First-principles data

| Crystal | Symmetry | Case | Method | Remark | Result |
|---|---|---|---|---|---|
| Ti2SiSbTe2 | P-4m2 | - | r2SCAN+D3(BJ) | - | electronic DOS in a window of about ±0.2 eV centered on the Fermi energy 0.344 states/eV per atom; polycrystalline shear modulus in the Voigt-Reuss-Hill approximation 54.98 GPa; E_VRH 138.1 GPa; elastic stiffness constant C11 153.1 GPa; elastic stiffness constant C12 79.43 GPa; elastic stiffness constant C13 59.03 GPa |
| NbNiRu2 | P4/mmm, No. 123 | under biaxial strain of -1.2% in the (100) plane | OFR2 | - | electronic DOS in a window of about ±0.2 eV centered on the Fermi energy 0.824 states/eV per atom; mean Fermi speed 4.287 10⁵ m/s |
| V3Mn4Si | R-3m | -1% uniaxial strain along [1-100] | DFT (PBEsol) | - | electronic DOS in a window of about ±0.2 eV centered on the Fermi energy 0.599 states/eV per atom; electron spin polarization in an energy window around EF -39.89 %; highest spin magnetic moment among all atomic sites 0.514 μ_B; strain energy Es 1.182 meV per atom; axial stress under uniaxial loading (tensile positive) -3.373 GPa |
| Rb2UBr6 | Fm-3m | +1.5% biaxial strain in the (001) plane | v2-sregTM | doubtful | electronic DOS in a window of about ±0.2 eV centered on the Fermi energy 1.025 states/eV per atom; electron spin polarization in an energy window around EF 100 % |
| Hf3In2 | R-3m | at 0.5 GPa | r2SCAN meta-GGA | - | electronic DOS in a window of about ±0.2 eV centered on the Fermi energy 0.880 states/eV per atom |
| Mg2NY6 | Fm-3m, No. 225 | - | r2SCAN meta-GGA | - | electronic DOS in a window of about ±0.2 eV centered on the Fermi energy 0.786 states/eV per atom |
| MnPtCoSn | F-43m | - | TPSS | - | electronic DOS in a window of about ±0.2 eV centered on the Fermi energy 0.561 states/eV per atom; mean Fermi speed 3.961 10⁵ m/s; electron spin polarization in an energy window around EF -40.10 %; highest spin magnetic moment among all atomic sites 3.714 μ_B |
| L12 PdCu3 | Pm-3m | -3% uniaxial strain along [111] | WC | - | electronic DOS in a window of about ±0.2 eV centered on the Fermi energy 0.345 states/eV per atom; mean Fermi speed 7.133 10⁵ m/s; strain energy Es 7.790 meV per atom; axial stress under uniaxial loading (tensile positive) -6.834 GPa |
| PdPtSi | Amm2, No. 38 | uniaxial ε_[100] = +3%, ε⊥ = 0 | DFT (PBEsol) | - | electronic DOS in a window of about ±0.2 eV centered on the Fermi energy 0.226 states/eV per atom; strain energy Es 8.421 meV per atom; axial stress under uniaxial loading (tensile positive) 6.358 GPa |
| I3Ru | P6_3/mcm, No. 193 | applied [0001]–[1-100] shear of +4.5% | vdW-DF3-opt2 | - | electronic DOS in a window of about ±0.2 eV centered on the Fermi energy 0.977 states/eV per atom |
| AlCoNi2C | P4/mmm | - | DFT (PBEsol) | - | electronic DOS in a window of about ±0.2 eV centered on the Fermi energy 0.645 states/eV per atom; electron spin polarization in an energy window around EF -14.71 %; polycrystalline shear modulus in the Voigt-Reuss-Hill approximation 86.81 GPa; E_VRH 231.4 GPa; elastic stiffness constant C11 420.2 GPa; elastic stiffness constant C12 137.1 GPa |
| Fe2PdCo6 | C2/m | - | HSE06 hybrid DFT | - | electronic DOS in a window of about ±0.2 eV centered on the Fermi energy 0.393 states/eV per atom; electron spin polarization in an energy window around EF -46.85 %; highest spin magnetic moment among all atomic sites 3.309 μ_B |
| CaCrRh2 | P4/mmm | at 3 GPa | r2SCAN meta-GGA | - | electronic DOS in a window of about ±0.2 eV centered on the Fermi energy 0.655 states/eV per atom; mean Fermi speed 4.125 10⁵ m/s; electron spin polarization in an energy window around EF 32.17 %; highest spin magnetic moment among all atomic sites 2.678 μ_B; orbital part of the moment on the most strongly magnetic element 0.012 μ_B |
| GaO3Ti | R3c, No. 161 | - | r2SCAN+SOC | - | electronic DOS in a window of about ±0.2 eV centered on the Fermi energy 0.609 states/eV per atom; highest spin magnetic moment among all atomic sites 0.892 μ_B; magnitude of the largest atomic orbital magnetic moment 0.032 μ_B |
| MoTa4Zr | Amm2, No. 38 | under biaxial strain of +3% in the (010) plane | DFT (PBEsol) | - | electronic DOS in a window of about ±0.2 eV centered on the Fermi energy 1.231 states/eV per atom; strain energy Es 18.43 meV per atom; mean in-plane stress σ∥ (positive = tensile) 5.188 GPa |
| Ga3Ir2Mg2 | C2/m, No. 12 | under biaxial strain of +2.4% in the (001) plane | DFT-LDA | - | electronic DOS in a window of about ±0.2 eV centered on the Fermi energy 0.390 states/eV per atom |